{"compound": "monoclinic S2As2O9", "space_group": "#14", "system": "at 0.5 GPa", "method": "MACE-MPA-0+D3(BJ) (machine-learned potential)", "lowest zone-center optical phonon frequency (negative if imaginary) [1/cm]": 30.71}